Computed values

* a-HfO2 slab with 6.7 surface OH per nm², reaction [C7H17NO2Si]H* + Hf(NMe2)4 → [C7H17NO2Si]Hf(NMe2)3* + HNMe2 (Hf(NMe2)4 = tetrakis(dimethylamido)hafnium) at a full inhibitor layer of (3-aminopropyl)triethoxysilane (bound by APTES + H* → SiC7H18NO2* + C2H6O; 1.7 per nm²), 1.19 nm² cell: HSE06-D3(BJ)//r2SCAN+rVV10 (remark: not checked against measurements; one patch of a glass that a learned potential made) apparent barrier (transition state vs. separated reactants) -0.11 eV, activation barrier relative to the adsorbed state 0.85 eV, energy of the adsorbed products relative to the separated reactants -0.73 eV, overall energy change of reaction from isolated reactants to isolated products -0.34 eV
* clean (111) facet of Cu, reaction [CHO2]* + Ru(tmm)(CO)3 → [CHO2]Ru(tmm)(CO)2* + CO (Ru(tmm)(CO)3 = tricarbonyl(trimethylenemethane)ruthenium) at a full inhibitor layer of HCOOH (bound by HCOOH → CHO2* + ½ H2; 6.7 per nm²), less one molecule per cell,, 1.48 nm² cell: r2SCAN+rVV10 (remark: not checked against measurements) apparent barrier (transition state vs. separated reactants) 0.79 eV, activation barrier relative to the adsorbed state 1.58 eV, energy of the adsorbed products relative to the separated reactants -0.05 eV, overall energy change of reaction from isolated reactants to isolated products 0.97 eV